First-principles data

Sr2EuSbBr3 (P4/mmm) / r2SCAN+rVV10 shifted to the HSE06 gap / calculated E_onset − E_g 0.02 eV / direct absorption onset at α = 10 μm⁻¹ 3.12 eV / α at 589 nm (direct transitions only) 8.2 per μm / ideal solar cell efficiency for a 0.5 μm thick absorber with direct absorption only 25.8 %